Computed values

Calculations on Cu3Ga3Hg2Si4Te16 in P-4 with HSE06 hybrid DFT yield a volume of 31.1 Å³/atom.